low-density a-InGaZnO4 (4.75 g/cm³) with interstitial O, peroxide-type site, coordination in charge state 0: O_a (Ga 1.90 Å, Ga 1.95 Å), O_b (Zn 2.07 Å, In 2.33 Å); DD-PBE0 (remark: a learned potential made the glass; not checked against measurements, and a related check on crystals missed; one site in one model); charge-state transition level (0/2-) under the CBM 1.70 eV; charge-state transition level (0/2-) referenced to the VBM 2.57 eV